NbCuGe (P4/nmm) was studied in r²SCAN, where its mean Bader charge (Nb) equals 0.93 e, its mean Bader charge (Cu) equals -0.09 e and its mean Bader charge (Ge) equals -0.84 e.
monoclinic Co4Fe (#12) was studied in r²SCAN, where its magnetisation equals 2.20 T and its spin polarisation at Fermi level equals -66 %. Experimentally, Fe0.2Co0.8 (alloy) has a saturation moment per atom of 1.95 μB.